Simulation summary

Ta3Hf4 (I4/mmm) / PBEsol / bulk modulus: 135 GPa
AgSbO2 (Pma2) / TM / 50th-percentile optical transition energy: 4.712 eV